Simulation summary

rhombohedral C2NbTi in R-3m, #166, spin-orbit: if heavy | r²SCAN | r2SCAN resistivity of a square wire of width 8 nm at room temperature, including any spin-orbit correction 32.7 micro-ohm cm
FeB-type PtY | r²SCAN | mean atomic volume 22.1 Å3/atom
rhombohedral B4Fe3LaO12 in R32, #155 | Boltzmann equation in r2SCAN+U (remark: without scattering by spins) | lattice thermal conductivity anisotropy κ_max/κ_min at room temperature (r2SCAN+U, BTE) 1.01 | κ_lat along the lowest-conductivity axis (T = 300 K, BTE, r²SCAN+U) 4.06 W m-1 K-1 | mean phonon thermal conductivity κph at room temperature calculated using r2SCAN with a Hubbard U correction 4.09 W m-1 K-1
monoclinic Mg2N3Nb in P21/c, #14, temperature: 600, bands: hse06, carriers: holes, doping: 19 | strained cells' stresses (r2SCAN) | P-wave modulus M as provided to AMSET 346 GPa
tetragonal CdHgMg2Se4 in I-42m, #121 | Boltzmann equation in r2SCAN+rVV10 | r2SCAN BTE coherent share of κ_lat at room temperature 5.80 % | κ_lat anisotropy (most conductive over least conductive direction) at room temperature in r2SCAN with a dispersion correction 1.72 | κ_lat along the lowest-conductivity axis (T = 300 K, r2SCAN+rVV10) 1.28 W m-1 K-1 | mean fractional phonon linewidth ⟨Γ/ω⟩ at room temperature from vdW-corrected r²SCAN 2.5 % | orientation-averaged phonon thermal conductivity at room temperature from r²SCAN Boltzmann transport calculations 1.90 W m-1 K-1
monoclinic STe2Y6 in P21/c, #14 | r²SCAN | mean atomic volume 28.3 Å3/atom
monoclinic La2O5Si in C2/c, #15 | r2SCAN+rVV10 | G 46 GPa | modulus of elasticity 115 GPa
trigonal O15Ra5Ta4 in P-3m1, #164 | r²SCAN | total magnetic moment per atom 0.00 μ_B/atom
NpRu2Si2 in I4/mmm | r²SCAN | enthalpy of formation -0.86 eV/atom
monoclinic Sb3ScTe6 in P21/m, #11 | HSE06+D3 | mean atomic volume 29.7 Å3/atom
rhombohedral CrIn3O6 in R-3, #148 | HSE06 | calculated band-gap energy 2.98 eV
orthorhombic Sb2Si2Zr5 in Cmce, #64 | r²SCAN | mean atomic volume 20.9 Å3/atom